the gas-phase dissociative ionization e⁻ + ZnCl(NH2) → ZnCl + NH2⁺ + 2 e⁻ by B2GP-PLYP-D3(BJ)//ωB97X-D3(BJ) (remark: not checked against measurements) → thermochemical reaction threshold ΔE(0 K) 14.54 eV
amorphous In-Ga-Zn-O (In:Ga:Zn = 2:2:1), Ga atom (bonded to 5 O; 2.55 Å from the defect) at interstitial H (charge +1; as a hydroxyl; nearest metals Ga at 2.4 Å, Zn at 2.5 Å, Ga at 2.5 Å, Ga at 2.8 Å and In at 2.9 Å) by LAK on r2SCAN geometries (remark: such values missed their lab check; a learned potential made the glass; includes a lasting rearrangement of the glass) → C_Q (e²qQ/h) of ⁷¹Ga 15.5 MHz
gas-phase reaction Ir(iPr-amd)3 + H2O → Ir(OH)(iPr-amd)2 + HiPr-amd, iPr-amd: N,N'-diisopropylacetamidinato by r2SCAN-D4//PBE0-D3(BJ) (remark: not checked against measurements; the saddle lies below the separated products; the barrier from the reactants' complex may be much higher) → single-step enthalpy barrier at 298 K from separated reactants 74.7 kJ mol⁻¹
hydrogen transfer from adsorbed HCO to the Si-terminated (10-11) surface of hexagonal MoSi2 to form adsorbed CO by harmonic transition-state theory on RPBE//rev-vdW-DF2 (remark: the saddle has no imaginary mode on a rigid slab; a much lower path may exist; the saddle is mainly another motion than the bond's breaking) → log10 k_f(200 °C) in s⁻¹ 4.4, log10 k_f(300 °C) in s⁻¹ 6.1, log10 k_f(400 °C) in s⁻¹ 7.2, common logarithm of the rate constant of the back reaction in s⁻¹ per site, at 300 °C and unit coverages 0.9